DFT results

| compound | space group | system | theory | remark | result |
|---|---|---|---|---|---|
| clean monoclinic HfO₂(1̄11) slab | - | surface Hf atom (bonded to 6 O, and to Cl of the adsorbate; 1.3 Å below the adsorbate-free surface's top heavy atom; one of 2 alike) beside reacted Cl2 (split into Cl (on O) and Cl (on Hf)), coverage 0.76 per nm² | r²SCAN on r²SCAN+rVV10 geometries | other products may be lower | ground-state Bader charge of Hf 2.62 e; final-state Bader charge of Hf, including the core-hole charge 2.74 e; range (max − min) of Hf 4f7/2 shifts over like atoms in the initial-state approximation 0.23 eV |
| low-cristobalite SiO₂ (101) facet terminated by single silanols at 4.9/nm² | - | Hf atom (in C9H17HfN2O3; bonded to 2 N and C, and to 2 O of the surface) of the adsorbed product of the step O-Hf(C5H5)(NMe2)2* + O3 → O-Hf(NMe2)2(C5H5O3)* (earlier: HfCp(NMe2)3 binds at O-H and loses NMe2 as HNMe2), coverage 0.61 per nm² | r²SCAN on r²SCAN+rVV10 geometries | the product may have lower forms | ground-state Bader charge of Hf 2.39 e; final-state Bader charge of Hf, including the core-hole charge 2.38 e; Bader electron gain ΔN of the adsorbate in response to core ionization (overestimates the transferred charge) 0.22 |
| ordered Hf₀.₅Zr₀.₅O₂ | Pc, monoclinic | Vac_Hf-Vac_O, polar orthorhombic phase, Hf and Zr in alternate (001) planes, charge -2, on the O site with 2 Hf at 2.04 to 2.13 Å and 1 Zr at 2.17 Å, atom: Hf with 6 O at 2.00 to 2.23 Å, 2.3 Å from the defect | DFT (r2SCAN) | - | ground-state Bader charge of Hf 2.60 e; defect-induced change in the Bader charge on hafnium -0.06 e |